First-principles data

At the r2SCAN+U with the gap of HSE06, with independent particles level, beta-K2SO4-type Rb₂MoO₄ shows a film's extinction coefficient k at 193 nm of 0.91 and a film's refractive index n at 193 nm of 2.60.
According to r2SCAN, with independent particles, orthorhombic CaTi₂O₄ (Cmcm) has a film's extinction coefficient k at 193 nm of 0.91, a film's refractive index n at 193 nm of 2.30 and a thickness for an optical density of 3 at 193 nm of 115 nm.
At the r2SCAN, with independent particles level, Zr2Sb3 (R-3) shows a film's extinction coefficient k at 193 nm of 2.06, a film's refractive index n at 193 nm of 1.57 and a thickness for an optical density of 3 at 193 nm of 53 nm.
At the r2SCAN, with independent particles level, TiW2 (Fmmm) shows a film's extinction coefficient k at 193 nm of 3.11, a film's refractive index n at 193 nm of 1.25 and a thickness for an optical density of 3 at 193 nm of 35 nm.
According to r2SCAN+U with the gap of HSE06, with independent particles, spinel ZnMn₂O₄ has a film's extinction coefficient k at 193 nm of 1.00 and a film's refractive index n at 193 nm of 2.46.
According to r2SCAN with the gap of HSE06, with independent particles, GdTeBr (Pmmn) has a film's extinction coefficient k at 193 nm of 1.26 and a film's refractive index n at 193 nm of 2.09.
According to r2SCAN+rVV10 with the gap of HSE06, with independent particles, monoclinic Ag₂HgGeTe₃S (Cm) has a film's extinction coefficient k at 193 nm of 1.96 and a film's refractive index n at 193 nm of 1.85.
According to r2SCAN, with independent particles, tetragonal YMn₂Si₂ (I4/mmm) has a film's extinction coefficient k at 193 nm of 1.96, a film's refractive index n at 193 nm of 2.11 and a thickness for an optical density of 3 at 193 nm of 54 nm.
According to r2SCAN+rVV10, with independent particles, orthorhombic In₂Ge₃Bi₂ (Pnnm) has a film's extinction coefficient k at 193 nm of 2.08, a film's refractive index n at 193 nm of 0.64 and a thickness for an optical density of 3 at 193 nm of 56 nm.
According to r2SCAN with the gap of HSE06, with independent particles, tetragonal ordered Ba₀.₈Sr₀.₂O (I4/m) has a film's extinction coefficient k at 193 nm of 0.42 and a film's refractive index n at 193 nm of 2.27.
At the r2SCAN, with independent particles level, tetragonal Fe2B (I4/mcm) shows a film's extinction coefficient k at 193 nm of 1.92, a film's refractive index n at 193 nm of 1.61 and a thickness for an optical density of 3 at 193 nm of 56 nm.
At the r2SCAN+rVV10 with the gap of HSE06, with independent particles level, tetragonal In₄GeSb₂Te (I-42m) shows a film's extinction coefficient k at 193 nm of 2.23 and a film's refractive index n at 193 nm of 0.94.
According to r2SCAN, with independent particles, YFe2Ge2 (I4/mmm) has a film's extinction coefficient k at 193 nm of 2.24, a film's refractive index n at 193 nm of 1.79 and a thickness for an optical density of 3 at 193 nm of 48 nm.
At the r2SCAN, with independent particles level, YMn2Pd9 (P4/mmm) shows a film's extinction coefficient k at 193 nm of 1.82 and a film's refractive index n at 193 nm of 1.10.
At the r2SCAN, with independent particles level, monoclinic HoAgGa (C2/m) shows a film's extinction coefficient k at 193 nm of 1.99 and a film's refractive index n at 193 nm of 1.28.
According to r2SCAN+rVV10 with the gap of HSE06, with independent particles, tetragonal Cu₂MgGeTe₄ (I-42m) has a film's extinction coefficient k at 193 nm of 2.16 and a film's refractive index n at 193 nm of 2.21.